Formula; Symmetry; Method; Remark; Average DOS within approximately ±0.2 eV of the Fermi level [states/eV per atom]
Co3PtAl4; Pmmm, orthorhombic; HSE; doubtful: a missing or small moment may come from starting with too little spin, or none; 0.238